DFT results

H2F3⁻-induced splitting of Si(OSiH3)(OH)2-OH (SiO2 model cluster) at its Si–O bond under aqueous conditions, 3 additional explicit H₂O, etchant at 1 mol L⁻¹, associative reaction path by ωB97M-V/SMD//B3LYP-D4 (remark: this method missed its lab check) → Gibbs free energy of the reactant complex relative to the separated reactants at 25 °C 6.8 kJ mol⁻¹, G(TS1) − G(separated reactants) for Si–F bond formation with H transfer at 25 °C 45.4 kJ mol⁻¹, ΔG of the first intermediate (adduct) vs. separated reactants at 25 °C 26.6 kJ mol⁻¹, ΔG(separated reactants → adduct Int2) at 25 °C 16.4 kJ mol⁻¹, ΔG_TS2 relative to the free reactants (Si-O breaking, T = 25 °C) 18.2 kJ mol⁻¹, Gibbs free energy of the product complex relative to the separated reactants at 25 °C -2.4 kJ mol⁻¹
aqueous cleavage of the Si-N bond of the silicon-rich nitride cluster model Si(SiH3)2(NH2)-NHSiH3 by OH⁻, 3 additional explicit H₂O, etchant at 1 mol L⁻¹, associative reaction path by ωB97M-V/C-PCM//B3LYP-D4 (remark: this method missed its lab check) → Gibbs free energy of the reactant complex relative to the separated reactants at 25 °C 30.0 kJ mol⁻¹, Gibbs energy of activation Δ‡G for TS1 measured from the isolated reactants (formation of the Si-O bond, 25 °C) 45.2 kJ mol⁻¹, ΔG of the first intermediate (adduct) vs. separated reactants at 25 °C 10.1 kJ mol⁻¹, free energy of the hydrogen-transfer transition state TS2 with respect to the isolated reactants at 25 °C 31.9 kJ mol⁻¹, ΔG(separated reactants → adduct Int2) at 25 °C 9.4 kJ mol⁻¹, Gibbs energy ΔG of transition state 3 (silicon–oxygen bond formation) at 25 °C with respect to the reactants at infinite separation 48.3 kJ mol⁻¹
the aqueous cleavage of the Si-Ge bond of Si(OH)3-Ge(GeH3)3 (a cluster model of SiGe) by HF2⁻, 3 further explicit waters, etchant at 1 mol/L, associative path by LC-ωPBE-D3(BJ)/SMD//B3LYP-D4 (remark: this method missed its lab check) → Gibbs free energy of the reactant complex relative to the separated reactants at 25 °C 2.8 kJ mol⁻¹, Gibbs energy of activation Δ‡G for TS1 measured from the isolated reactants (formation of the Si-F bond, 25 °C) 58.0 kJ mol⁻¹, ΔG of the first intermediate (adduct) vs. separated reactants at 25 °C 28.3 kJ mol⁻¹, ΔG_TS2 relative to the free reactants (Si-Ge breaking, T = 25 °C) 48.4 kJ mol⁻¹, free energy of intermediate 2, with the bond cleaved and a new group on the centre, relative to the isolated reactants at 25 °C 21.4 kJ mol⁻¹, Gibbs energy ΔG of transition state 3 (involving 3 hydrogen transfers) at 25 °C referenced to the reactants at infinite separation 39.3 kJ mol⁻¹
the aqueous cleavage of the Ti-O bond of Ti(OH)2F-OTi(OH)3 (a cluster model of TiO2) by F⁻, 3 further explicit waters, etchant at 1 mol/L, a path on which the metal first binds the new group by ωB97M-V/C-PCM//B3LYP-D4 (remark: this method missed its lab check; includes the metal's uptake of water; the metal may hold too few waters; forms with a further bridge, which can be much lower, were left out) → Gibbs free energy of the reactant complex relative to the separated reactants at 25 °C -23.3 kJ mol⁻¹, Gibbs energy of activation Δ‡G for TS1 measured from the isolated reactants (formation of the Ti-F bond, 25 °C) -9.3 kJ mol⁻¹, Gibbs free energy of the second intermediate (bond intact, new non-water ligand on the metal) relative to the separated reactants at 25 °C -35.6 kJ mol⁻¹